Calculated properties

- the reaction Ru(cymene)(chd)* → Ru(chd)* + cymene* on Ru(0001) precovered with 0.6 cymene per nm², 1.59 nm² cell, chd: 1,3-cyclohexadiene, cymene: p-cymene: RPBE//rev-vdW-DF2 (remark: the barrier may be too high, as the path starts above the reactants' lowest state; the clean surface's value is doubtful) energy of the transition state less that on the clean surface, both relative to the gas 0.31 eV
- MoO2F* dissociation to MoO2* + F* on C/Mo(110) with 7.1 C atoms/nm², 1.12 nm² cell: r2SCAN+rVV10//rev-vdW-DF2 (remark: the same calculation in rev-vdW-DF2 missed its lab check on clean surfaces' barriers; the layer has a lower arrangement that the search missed; the barrier may be too high, as the path starts above the reactants' lowest state; the surface itself rearranges; the search may have missed a lower arrangement of the layer; may include a further rebuilding of the surface; DFT didn't follow the whole path) energy of the transition state less that on the clean surface, both relative to the gas -0.48 eV
- reaction Ir(EtCp)(cod)* → Ir(cyclo[CCH2CH2CHCHCH2CH2CH])(EtCp)* + H* on Ir(111) precovered with 3.7 NH per nm², 1.61 nm² cell, cod: 1,5-cyclooctadiene: RPBE//rev-vdW-DF2 (remark: the search may have missed a lower arrangement of the layer; it binds differently on the clean surface) energy of the transition state less that on the clean surface, both relative to the gas 0.41 eV
- reaction Rh(acac)(cod)* → Rh(CH3C(O)CHC(CH2)O)(cod)* + H* on Rh(111) precovered with 2.5 CH3 per nm², 1.57 nm² cell, acac: acetylacetonate, cod: 1,5-cyclooctadiene: RPBE//rev-vdW-DF2 (remark: the search may have missed a lower arrangement of the layer) energy of the transition state less that on the clean surface, both relative to the gas -0.16 eV